Compound; Symmetry; Functional; Result
CCuFeSc2; P4/mmm; r2SCAN; "Curie Weiss temperature 100 K; magnon bandwidth 413 meV"
AlIr2V; P4/mmm; r2SCAN; Curie Weiss temperature 33 K
Co5Ga4La2; Fmmm; r2SCAN; Curie Weiss temperature 161 K
CoCrI6; C2/c; r2SCAN; Curie Weiss temperature 46 K
As2Eu4O; I4/mmm; r²SCAN+U; Curie Weiss temperature 87 K
FeLaMnO5; Pbam; r2SCAN; Curie Weiss temperature -180 K
MnO2Rb; P-1; r2SCAN; Curie Weiss temperature -395 K
CoMn2O6; C2/m; r²SCAN+U+rVV10; Curie Weiss temperature 96 K
CCl3Gd3; I4132; r2SCAN; Curie Weiss temperature -19 K
MoTe6V2; C2/m; r2SCAN; Curie Weiss temperature -102 K
EuTl2; P63/mmc; r²SCAN+U; Curie Weiss temperature -29 K
Eu2H2IBr; P4mm; r²SCAN+U; Curie Weiss temperature -5.9 K